With LAK on r2SCAN geometries, we obtain for a Zn atom (bonded to 3 O; 3.21 Å from the defect) at interstitial H (charge +1; as a hydroxyl; nearest metals Zn at 2.4 Å, Ga at 2.6 Å, Ga at 2.6 Å, In at 3.1 Å and Zn at 3.2 Å) in amorphous InGaZnO4 of low density (5.53 g/cm³) (remark: such values missed their lab check; a learned potential made the glass; the sign means little, as η is near 1) an electric quadrupole interaction constant C_Q(⁶⁷Zn) of 48.1 MHz.